Computed values

According to r2SCAN meta-GGA, neutral Li at an interstitial site (Liᵢ) in Y₆VO₁₂ (yttrium vanadium oxide) in R3̄ (periodic cell with 38 atoms) has a largest shift of a host atom of 0.266 Å.
At the r2SCAN meta-GGA level, neutral B at an interstitial site (Bᵢ) in TiRuO₃ (titanium ruthenium oxide) in R3̄ (periodic cell with 40 atoms) shows a largest shift of a host atom of 1.391 Å.
At the r2SCAN meta-GGA level, a neutral vacancy on the Si sublattice (V_Si) (next to 2 Si) in La₃PtSi₃ (lanthanum platinum silicide) in P1̄ (periodic cell with 28 atoms) shows a largest shift of a host atom of 0.266 Å.
At the GGA-PBEsol level, a neutral Mg self-interstitial (Mgᵢ) in Sr₂MgAu₃Ga₄ intermetallic in P4̄m2 (periodic cell with 30 atoms) shows a largest shift of a host atom of 0.674 Å.
At the r2SCAN meta-GGA level, neutral Cu at an interstitial site (Cuᵢ) in CsFeMo₂O₈ (cesium iron molybdenum oxide) in P3̄ (periodic cell with 36 atoms) (remark: not the ground state) shows a largest shift of a host atom of 0.373 Å.
At the r2SCAN meta-GGA level, a neutral Cu interstitial in LiRaFeF6 in P312 (27-atom cell) shows a largest shift of a host atom of 0.187 Å.
According to r2SCAN meta-GGA, neutral N at an interstitial site (Nᵢ) in Ru₅CoAl₆ intermetallic in P4/mmm (periodic cell with 24 atoms) has a largest shift of a host atom of 0.318 Å.
According to r2SCAN meta-GGA, neutral O at an interstitial site (Oᵢ) in Ti₃Si₂ (titanium silicide) in P4/mbm (periodic cell with 30 atoms) has a largest shift of a host atom of 0.209 Å.
At the r2SCAN meta-GGA level, a neutral B interstitial in IrPdGe2 in Pmn21 (32-atom cell) shows a largest shift of a host atom of 0.344 Å.
At the r2SCAN meta-GGA level, neutral Cu at an interstitial site (Cuᵢ) in Al3 As2 Ga3 P4 in P4̄m2 (periodic cell with 24 atoms) shows a largest shift of a host atom of 0.128 Å.
At the r2SCAN meta-GGA level, a neutral O interstitial in Nb10Mo in C2/m (33-atom cell) shows a largest shift of a host atom of 0.382 Å.
According to GGA-PBEsol, neutral Cu at an interstitial site (Cuᵢ) in ordered InGaS₁.₅Se₁.₅ in R3 (periodic cell with 40 atoms) has a largest shift of a host atom of 0.862 Å.
At the r2SCAN meta-GGA level, neutral O at an interstitial site (Oᵢ) in BaGa intermetallic in R3̄m (periodic cell with 28 atoms) shows a largest shift of a host atom of 0.388 Å.
At the HSE06 hybrid DFT level, a neutral vacancy on the I sublattice (V_I) in CsCaI₃ (cesium calcium iodide) in R3̄c (periodic cell with 30 atoms) shows a largest shift of a host atom of 0.669 Å.
According to r2SCAN meta-GGA, a neutral Bi self-interstitial (Biᵢ) in BaRhBiO₆ (barium rhodium bismuth oxide) in P312 (periodic cell with 27 atoms) has a largest shift of a host atom of 0.418 Å.
At the r2SCAN meta-GGA level, a neutral Nb self-interstitial (Nbᵢ) in BaNb₅O₈ (barium niobium oxide) in P4/m (periodic cell with 28 atoms) shows a largest shift of a host atom of 0.417 Å.
According to HSE06 hybrid DFT, neutral H at an interstitial site (Hᵢ) in As1 Cr1 Se1 in P2₁3 (periodic cell with 24 atoms) has a largest shift of a host atom of 0.103 Å.
At the r2SCAN meta-GGA level, a neutral Au interstitial in AuCu5Sn3Bi3 in P3m1 (36-atom cell) shows a largest shift of a host atom of 2.690 Å.
At the r2SCAN meta-GGA level, neutral O at an interstitial site (Oᵢ) in ordered Sn₀.₁Ge₀.₃Si₀.₆ in Imm2 (periodic cell with 30 atoms) shows a largest shift of a host atom of 0.426 Å.
According to r2SCAN meta-GGA, a neutral Mo-on-Ta antisite (site 3 of 3) in Ta5Mo3 in P4/mmm (32-atom cell) has a largest shift of a host atom of 0.029 Å.
At the r2SCAN meta-GGA level, a neutral B interstitial in VMnNi14 in P4/mmm (32-atom cell) (remark: doubtful) shows a largest shift of a host atom of 0.147 Å.
At the r2SCAN meta-GGA level, a neutral Hf-on-vanadium antisite defect (Hf_V) in C2 Hf5 N4 V1 in P3m1 (periodic cell with 48 atoms) (remark: doubtful: the cells may differ in a second way, such as a distortion that only some of them made, so their differences needn't come from the stated change) shows a largest shift of a host atom of 0.161 Å.
According to r²SCAN+rVV10, a neutral Te interstitial in Pb4S3Te in Pm (32-atom cell) has a largest shift of a host atom of 1.820 Å.
At the r2SCAN meta-GGA level, a neutral C interstitial in Ti4CrCN4 in R3m (40-atom cell) shows a largest shift of a host atom of 0.611 Å.